Q: What does PBEsol on r2SCAN+rVV10 geometries give for a freestanding (100)-oriented ZrO2 thin film 6 cation layers thick, cut from the ferroelectric orthorhombic Pca2_1 phase (polar axis c, 1×2 cell, bare, doped with 1 Nb for Zr and 1 N for O per 51 Å² cell, dopants in the middle layers) (remark: not checked against measurements; the doped film is only metastable)?
A: The solution energy (taking up monoclinic NbON and giving off monoclinic ZrO2) is 0.566 eV per Nb and the magnitude of the change on doping in the vacuum-level step is 0.07 eV.